DFT results

Ga dangling bond back-bonded to three N atoms near the interface of SiO2 on the polar faces of GaN, 0.7 Å from the SiO2/Ga-face GaN(0001) interface (interface 1), on the GaN side
functional: HISS
remark: one site in one model; shallow levels aren't counted
stable charge with the Fermi level at the VBM of GaN: 1 e
stable charge with the Fermi level at the CBM of GaN: 0.00 e

interstitial H atom near the interface of Al0.25Ga0.75N strained in-plane to GaN(0001), 2.5 Å from interface 2 toward the GaN bulk, N-polar GaN(000-1) in contact with Al0.25Ga0.75N, +1 charge state bonded to 1 N, -1 charge state bonded to 3 Ga
functional: HSE06
remark: one site in one model; shallow levels aren't counted
stable charge with the Fermi level at the VBM of GaN: 1 e
stable charge with the Fermi level at the CBM of GaN: -1 e

an N vacancy near the interface of Al2O3 on GaN(0001), 6.1 Å into the GaN from interface 2, the N face, (000-1), of GaN against Al2O3, at a site bonded to 4 Ga
functional: r2SCAN
remark: one site in one model; shallow levels aren't counted
stable charge with the Fermi level at the VBM of GaN: 3 e
stable charge with the Fermi level at the CBM of GaN: 1 e

N vacancy near the interface of Si3N4 on the polar faces of GaN, Si3N4/GaN interface #1 (Ga-polar, (0001)), 5.5 Å on the amorphous Si3N4 side, bonded to 3 Si
functional: r2SCAN
remark: one site in one model; shallow levels aren't counted; includes a wider rearrangement of the stack; the defect moves or rebonds away from this site
stable charge with the Fermi level at the VBM of GaN: 1 e
stable charge with the Fermi level at the CBM of GaN: -1 e